Computed values

At the PBEsol on HSE06 geometries level, a zinc-for-gallium substitution in wurtzite GaN (charge 0, spin 1/2, about Cs symmetry, nucleus: Ga with 4 N at 1.93 to 1.95 Å, 1.94 Å from the atom with the most spin, mean of 2 alike) (remark: the isotropic part lacks core polarization) shows an isotropic ⁶⁹Ga hyperfine coupling a of -39.4 MHz and an axial ⁶⁹Ga hyperfine coupling b (A∥ = a + 2b) of 1.70 MHz.